Simulation summary

Rh3Ag2Sb in P-3m1, +1.2% biaxial strain in the (0001) plane by PET-OMAD-S (machine-learned potential) -> lowest q = 0 optical phonon frequency ν<sub>opt</sub> (minus sign if imaginary) 78.22 1/cm
Mo2Pd5Ir in Amm2, +1.12% shear strain between [100] and [001] by SevenNet-0 (machine-learned potential) (remark: without LO-TO splitting) -> highest phonon wavenumber at q = 0 (without LO–TO splitting) 201 1/cm